Calculations on La2Pt4Al3Si (P-4m2, tetragonal) with r²SCAN yield an unscreened Drude plasma frequency ħω_p of 4.15 eV, an unscreened plasma energy (minimum over polarisation directions) of 2.07 eV, a −ε_1/ε_2 at 633 nm of 0.38, a solar absorptance of an opaque sample of 40 %, a visible light transmittance of a 10 nm film of 35 % and an absorptive part ε_2 of the interband dielectric function averaged from 800 to 2500 nm of 39.
Calculations on CsDy(SO4)2 (P-3, trigonal) with r2SCAN shifted to the HSE06 gap yield a long-wavelength index of refraction of 1.55, a high-frequency dielectric constant of 2.40, a real refractive index (589 nm) of 1.56, a birefringence Δn at long wavelengths of 0.013, a birefringence (λ = 589 nm) of 0.013 and an Abbe's number of 71.
Calculations on RbAgPtCl6 (P312) with r2SCAN+rVV10 yield an energy separation ΔE to the next valence band of 0.00 eV.
With r²SCAN, we obtain for La2CuAsS5 (Cmc21) a second-order elastic constant C11 of 130 GPa, a second-order elastic constant C12 of 57.1 GPa, a second-order elastic constant C13 of 53.3 GPa, a second-order elastic constant C22 of 86.4 GPa, a second-order elastic constant C23 of 36.2 GPa and a second-order elastic constant C33 of 103 GPa.
With HSE06, we obtain for MnI2·2H2O (C2/m, monoclinic) a max. abs. magnetic moment per Mn atom (within atomic spheres) of 4.18 Bohr magnetons.
With r²SCAN, we obtain for Ag2Al13 (P-1) a reflectance (λ = 450 nm) of 86 %, a reflectance (λ = 550 nm) of 83 %, a reflectance (λ = 633 nm) of 83 % and a reflectance (λ = 650 nm) of 83 %.
With r²SCAN, we obtain for YHfIrO6 (P-31c) an Y 4d PDOS per atom integrated over occupied states of 1.1, a centre of gravity of the occupied Y 4d states with respect to the top of the valence band of -4.10 eV, a Hf 5d PDOS per atom integrated over occupied states of 1.7, a centre of gravity of the occupied Hf 5d states with respect to the top of the valence band of -4.54 eV, an Ir 5d PDOS per atom integrated over occupied states of 6.3 and a centre of gravity of the occupied Ir 5d states with respect to the top of the valence band of -4.50 eV.
Calculations on C7H5FO3 (P2_1/c, monoclinic) with r2SCAN+rVV10 yield a hole effective mass at 4° from the a* axis of 3.6 m0, a m_h* (∥ b) of 12 m0 and a hole eff. mass (4° from c) of 38 m0.
With r²SCAN, we obtain for Ca3Ni (Pnma) a second-order elastic constant C11 of 34.3 GPa, a second-order elastic constant C12 of 13.5 GPa, a second-order elastic constant C13 of 14.6 GPa, a second-order elastic constant C22 of 45.2 GPa, a second-order elastic constant C23 of 17.1 GPa and a second-order elastic constant C33 of 35.7 GPa.
Calculations on MnPt8Ga2 (C2/m) with r²SCAN yield a size of the spin moment per manganese atom with spin-orbit interaction included of 4.03 Bohr magnetons.
Calculations on Ca4SbS2 (Cmcm, orthorhombic) with r2SCAN+rVV10 yield a volume per atom of 27.1 Å3/atom.
Calculations on Mg3PdIn3 (P6_3/mmc, hexagonal) with r²SCAN yield a plasma frequency of 5.77 eV, a root mean square (RMS) electron velocity on the Fermi surface of 9.32 ×10⁵ m/s, a bulk resistivity × electron mean free path of 14.3 ×10⁻¹⁶ Ω m², a plasma frequency along the direction where it is lowest of 5.35 eV, a largest principal value of ω_p of 6.52 eV and a resistivity–mean free path product along the best axis of 11.8 ×10⁻¹⁶ Ω m².
With r2SCAN+U+rVV10, we obtain for K2CrI4 (I4/mmm, tetragonal) an on-site magnetic moment m_Cr of 3.82 Bohr magnetons.
Calculations on LaPdPt3B (P6/mmm, hexagonal) with r²SCAN yield a real dielectric function ε_1(633 nm) of 0.00 and an ε″(633 nm) of 24.
Experimentally, InSe (hexagonal) has a hole mass of 0.5 m_e (in the basal plane). With r2SCAN+rVV10, we obtain for InSe (Pnnm) a m_e* (DOS) of 0.41 m0, a 300 K effective density of conduction-band states N_C of 6.6e+18 cm⁻³, an energy difference between the first and second conduction bands of 0.82 eV, a hole effective mass m_h* of 0.37 m0, a density-of-states mass m_d* for holes of 0.61 m0 and a N_V (300 K) of 1.2e+19 cm⁻³.
With r2SCAN+rVV10, we obtain for KVBrCl6 (C2, monoclinic) a net magnetization of 0.11 μB/atom.
With r²SCAN, we obtain for La2Pt5Ge (Cm, monoclinic) a La 5d partial density of states at the Fermi level per eV per La atom of 0.43, a La 4f partial density of states at the Fermi level per eV per La atom of 0.051, a Pt 5d partial density of states at the Fermi level per eV per Pt atom of 0.20, a Ge 4s partial density of states at the Fermi level per eV per Ge atom of 0.067 and a Ge 4p partial density of states at the Fermi level per eV per Ge atom of 0.37.
With r²SCAN, we obtain for Nb2Ni2In (P42/mnm) a magnitude of the In quadrupole coupling constant of 200 MHz and a frequency of the uppermost In NQR line of 33.3 MHz.
Calculations on NiRuIrPt (P4mm) with r²SCAN yield an avg. Bader vol. (Ni) of 10.1 Å³, an avg. Bader vol. (Ru) of 12.6 Å³, an avg. Bader vol. (Ir) of 15.1 Å³ and an avg. Bader vol. (Pt) of 16.0 Å³.
Calculations on LiHgVO4 (P-421m) with HSE06 yield a computed electronic band gap of 3.90 eV.
Calculations on LaY2ScSe6 (R3) with r2SCAN+rVV10 shifted to the HSE06 gap yield a n(E ⊥ c) at 589 nm of 2.78 and a refractive index n in the crystallographic c direction at λ = 589 nm of 2.77.
With r²SCAN, we obtain for CaNiRh2C (P4/mmm, tetragonal) a resistivity × MFP, worst axis of 60.8 ×10⁻¹⁶ Ω m².
Calculations on Na3Fe2SbO6 (C2/m, monoclinic) with r2SCAN+U yield a slope of E_g versus pressure of 27.4 meV/GPa, a computed derivative of the band gap with respect to ln V of -2.86 eV, a computed volume deformation potential of the minimum direct band gap of -2.87 eV, a slope of ln(magnetic moment) vs. ln(volume) of 0.03 and a bulk modulus of 105 GPa.
With r2SCAN+rVV10, we obtain for Rb3Np2ZrSe6 (C2/m, monoclinic) an E_form of -1.70 eV per atom.